Computed values

DFT (r2SCAN) gives ordered AuMg0.5Zn0.5 (P4/mmm) (with the lattice vectors of Au2AgZn) an average nearest-neighbor distance of 2.782 Å and a mean Mg-site bond distance (CN = 12) of 2.903 Å.

DFT (r2SCAN) gives δ1-molybdenum mononitride (+1.2% [11-20]/[0001] shear strain) an average nearest-neighbor distance of 2.168 Å, a minimum first-shell distance around N of 2.168 Å and a longest center-to-vertex distance in the N coordination polyhedron of 2.190 Å.